DFT results

Hf₀.₅Zr₀.₅O₂:(Y,P) in the polar Pca2₁ phase, on 6.25% and 6.25% of cation sites respectively, stress-free, one quasi-random Hf14Zr14Y2P2O64 cell, single domain, axis 1 the long one and 3 along the polarization as counted from fluorite
functional: DFT-HSE06
remark: not checked against measurements
piezoelectric stress coefficient e31: -2.61 C/m2
piezoelectric stress coefficient e32: -2.55 C/m2
piezoelectric stress coefficient e15: -0.31 C/m2
piezoelectric stress coefficient e24: 0.55 C/m2